First-principles data

Compound	Space group	Functional	Shear modulus μ [GPa]	Elastic modulus [GPa]
ordered Na0.125Li1.875O	F-43m	r²SCAN	60	145
NiPt2AgAu	Cmmm	r²SCAN+rVV10	59	162
MgZnAlO5B	Pbam	r²SCAN	89	230
Ta3Sr2Fr2O10	I4/mmm	r²SCAN+rVV10	55	136
Ga14InSb3As12	I-4	r²SCAN+rVV10	43	107
Ir3Ni	P6_3/mmc	r²SCAN	126	335
AlSbO3	R-3	r²SCAN+rVV10	35	85
Zn8Ni4Ca	I4/mmm	r²SCAN	47	124
GaNa3P2	Ibam	r²SCAN	14	36
Au10Ag2Cu21Pd3	P4/mmm	r²SCAN	46	126
AlTi6Ge	P-6m2	r²SCAN	39	105
Pr2SeS2	I-42d	r²SCAN+rVV10	39	100